With MACE-MPA-0 (machine-learned potential), we obtain for rhombohedral RbFeO3 (R-3m) a C44 of 9.95 GPa, a maximum zone-centre phonon frequency ω_max of the modelled cell of 461.0 cm-1, a VRH Poisson's ratio of 0.319, a polycrystalline longitudinal sound velocity of 4.390 km/s, a polycrystalline shear wave velocity of 2.265 km/s and an elastic-constant Debye temperature T_D of 294.7 K. With PET-MAD-S 1.6 (machine-learned potential), we obtain for tetragonal Ca4GaSb (P4/mmm) a C44 of 14.22 GPa, a VRH Poisson's ratio of 0.275, a polycrystalline longitudinal sound velocity of 4.355 km/s, a polycrystalline shear wave velocity of 2.428 km/s and an elastic-constant Debye temperature T_D of 249.0 K. Calculations on trigonal Li2PbF6 (lithium hexafluoroplumbate(IV)) (P-31m) with PET-MAD-S 1.6 (machine-learned potential) yield a C44 of 48.25 GPa, a VRH Poisson's ratio of 0.250, a polycrystalline longitudinal sound velocity of 4.476 km/s, a polycrystalline shear wave velocity of 2.584 km/s and an elastic-constant Debye temperature T_D of 380.7 K. With SevenNet-l3i5 (machine-learned potential), we obtain for rhombohedral BeZn3S3Se (R3m) a C44 of 26.45 GPa, a VRH Poisson's ratio of 0.317, a polycrystalline longitudinal sound velocity of 5.248 km/s, a polycrystalline shear wave velocity of 2.718 km/s and an elastic-constant Debye temperature T_D of 335.9 K. With PET-OMat-S (machine-learned potential), we obtain for tetragonal Pb7SnSe8 (P4/mmm) a C44 of 12.72 GPa, a VRH Poisson's ratio of 0.277, a polycrystalline longitudinal sound velocity of 3.080 km/s, a polycrystalline shear wave velocity of 1.711 km/s and an elastic-constant Debye temperature T_D of 183.1 K. With DFT (LDA), we obtain for rhombohedral Ag3CuS2 (R-3m) a C44 of -5.21 GPa. Calculations on trigonal MoSiGe (P3212) with DFT-PBEsol yield a C44 of 129.4 GPa, a VRH Poisson's ratio of 0.222, a polycrystalline longitudinal sound velocity of 7.019 km/s, a polycrystalline shear wave velocity of 4.197 km/s and an elastic-constant Debye temperature T_D of 573.6 K. Calculations on tetragonal Ca2PdIn (P4/mmm) with PET-OMat-S (machine-learned potential) (remark: doubtful: it relaxed to a cell whose proportions differ from the given one's by over 8%) yield a C44 of 20.62 GPa, a VRH Poisson's ratio of 0.291, a polycrystalline longitudinal sound velocity of 3.752 km/s, a polycrystalline shear wave velocity of 2.037 km/s and an elastic-constant Debye temperature T_D of 230.4 K. With PET-OMat-S (machine-learned potential), we obtain for tetragonal Pd2Ag2Al (I4/mmm) a C44 of 53.94 GPa, a VRH Poisson's ratio of 0.346, a polycrystalline longitudinal sound velocity of 4.217 km/s, a polycrystalline shear wave velocity of 2.046 km/s and an elastic-constant Debye temperature T_D of 271.9 K. Calculations on PbFCl-type LaSeF (P4/nmm) with SevenNet-l3i5 (machine-learned potential) yield a C44 of 32.02 GPa, a VRH Poisson's ratio of 0.328, a polycrystalline longitudinal sound velocity of 4.561 km/s, a polycrystalline shear wave velocity of 2.308 km/s and an elastic-constant Debye temperature T_D of 279.9 K. Calculations on tetragonal LaPtSn2Si (I4mm) with PET-OMat-S (machine-learned potential) yield a C44 of 34.80 GPa, a VRH Poisson's ratio of 0.332, a polycrystalline longitudinal sound velocity of 3.870 km/s, a polycrystalline shear wave velocity of 1.942 km/s and an elastic-constant Debye temperature T_D of 227.1 K. Calculations on hexagonal LaPd2Ga (P63/mmc) with MACE-MPA-0 (machine-learned potential) yield a C44 of 28.64 GPa, a VRH Poisson's ratio of 0.316, a polycrystalline longitudinal sound velocity of 3.694 km/s, a polycrystalline shear wave velocity of 1.915 km/s and an elastic-constant Debye temperature T_D of 231.0 K. Calculations on trigonal Ga2Al2P3Bi (P3m1) with SevenNet-0 (machine-learned potential) yield a C44 of 15.47 GPa, a VRH Poisson's ratio of 0.353, a polycrystalline longitudinal sound velocity of 4.467 km/s, a polycrystalline shear wave velocity of 2.129 km/s and an elastic-constant Debye temperature T_D of 250.2 K. With DFT-PBEsol, we obtain for tetragonal Li2MgHgAs2 (P-4m2) a C44 of 33.59 GPa, a VRH Poisson's ratio of 0.240, a polycrystalline longitudinal sound velocity of 4.148 km/s, a polycrystalline shear wave velocity of 2.426 km/s and an elastic-constant Debye temperature T_D of 295.4 K. With DFT-HSE06, we obtain for tetragonal Y2PtAu (P4/mmm) a C44 of 35.14 GPa, a VRH Poisson's ratio of 0.333, a polycrystalline longitudinal sound velocity of 3.787 km/s, a polycrystalline shear wave velocity of 1.897 km/s and an elastic-constant Debye temperature T_D of 225.6 K. With Stillinger-Weber (force field), we obtain for Cd7S5Te2 (R3m) a C44 of 30.07 GPa, a VRH Poisson's ratio of 0.258, a polycrystalline longitudinal sound velocity of 4.304 km/s, a polycrystalline shear wave velocity of 2.458 km/s and an elastic-constant Debye temperature T_D of 270.5 K. Calculations on tetragonal ZnAlBTe4 (I-4) with SevenNet-0 (machine-learned potential) yield a C44 of 16.92 GPa, a VRH Poisson's ratio of 0.322, a polycrystalline longitudinal sound velocity of 3.115 km/s, a polycrystalline shear wave velocity of 1.596 km/s and an elastic-constant Debye temperature T_D of 173.1 K. With PET-OMat-S (machine-learned potential), we obtain for tetragonal ZrAu4 (I4/m) a C44 of 51.99 GPa, a VRH Poisson's ratio of 0.380, a polycrystalline longitudinal sound velocity of 3.467 km/s, a polycrystalline shear wave velocity of 1.528 km/s and an elastic-constant Debye temperature T_D of 194.6 K. With PET-MAD-S 1.6 (machine-learned potential), we obtain for RaCd2P2 (P-3m1) a C44 of 17.30 GPa, a VRH Poisson's ratio of 0.289, a polycrystalline longitudinal sound velocity of 3.617 km/s, a polycrystalline shear wave velocity of 1.971 km/s and an elastic-constant Debye temperature T_D of 217.8 K. With PET-MAD-S 1.6 (machine-learned potential), we obtain for hexagonal Ti2PdN (P63/mmc) a C44 of 49.04 GPa, a VRH Poisson's ratio of 0.328, a polycrystalline longitudinal sound velocity of 6.343 km/s, a polycrystalline shear wave velocity of 3.210 km/s and an elastic-constant Debye temperature T_D of 460.0 K. Calculations on tetragonal Mg3Y2Sc (P4/mmm) with PET-OMAD-S (machine-learned potential) yield a C44 of 42.37 GPa and a VRH Poisson's ratio of 0.279. With PET-OMat-S (machine-learned potential), we obtain for rhombohedral Sc2SbSe (R-3m) a C44 of 54.89 GPa, a VRH Poisson's ratio of 0.282, a polycrystalline longitudinal sound velocity of 4.833 km/s, a polycrystalline shear wave velocity of 2.664 km/s and an elastic-constant Debye temperature T_D of 310.9 K. With DFT-PBEsol, we obtain for rhombohedral BaRu2Cd (R-3m) a C44 of 10.70 GPa, a VRH Poisson's ratio of 0.351, a polycrystalline longitudinal sound velocity of 3.889 km/s, a polycrystalline shear wave velocity of 1.861 km/s and an elastic-constant Debye temperature T_D of 212.2 K. Calculations on tetragonal BaYNO (P4/mmm) with MACE-MPA-0 (machine-learned potential) yield a C44 of 53.96 GPa, a VRH Poisson's ratio of 0.252, a polycrystalline longitudinal sound velocity of 5.573 km/s, a polycrystalline shear wave velocity of 3.211 km/s and an elastic-constant Debye temperature T_D of 401.7 K.